GaSb [F-43m], in compression along [110], other stresses relaxed by r²SCAN -> initial modulus of elasticity 89 GPa